First-principles data

DFT (r2SCAN) gives monoclinic Sr<sub>2</sub>InAsO<sub>6</sub> in P2<sub>1</sub>/c, no. 14 a volume of 12.3 Å3/atom.

r²SCAN+rVV10 predicts that the (1-20) surface of triclinic Sm<sub>2</sub>SiO<sub>4</sub>(SeO<sub>4</sub>) in P-1, no. 2 has a surface energy per unit area of 0.81 J m⁻².

DFT (r2SCAN) predicts that orthorhombic Zr<sub>2</sub>TiN in Immm, no. 71 has a volume of 16.9 Å3/atom.

r²SCAN+U predicts that the (1-11) surface of NiFeTi2O6 in P1 (on: cation) (remark: with the H2O split) has a H<sub>2</sub>O adsorption energy at a metal or metalloid cation site of -1.28 eV and an E<sub>ads</sub>(CO) − E<sub>ads</sub>(H<sub>2</sub>O) on a metal or metalloid ion of 0.62 eV.